Calculated properties

non-crystalline In–Ga–Zn oxide with [In]:[Ga]:[Zn] = 1:1:2, In atom (with a share of the trapped electrons; neighbours O at 2.05, 2.12, 2.22 and 2.36 Å; nearest metal In at 2.74 Å; 2.78 Å from the defect) at interstitial H (charge -1; as a hydroxyl; nearest metals Ga at 2.4 Å, In at 2.7 Å, In at 2.8 Å, Zn at 3.0 Å and In at 3.0 Å); LAK on r²SCAN geometries (remark: such values missed their lab check, which had only other elements; a learned potential made the glass; it may ionize in a larger cell; metals trap two of the electrons, and in HSE06 such forms are almost never as stable as charge +1; includes a lasting rearrangement of the glass); C_Q(¹¹⁵In): -358 MHz; EFG asymmetry parameter η: 0.58
amorphous In-Ga-Zn oxide (In:Ga:Zn = 2:2:1), In atom (bonded to 6 O; 3.95 Å from the defect) at interstitial H (charge +1; as a hydroxyl; nearest metals Zn at 2.5 Å, Zn at 2.6 Å, Ga at 2.7 Å, In at 2.7 Å and In at 2.9 Å); DFT-r2SCAN (remark: such values missed their lab check, which had only other elements; a learned potential made the glass); C_Q(¹¹⁵In): 136 MHz; EFG asymmetry parameter η: 0.45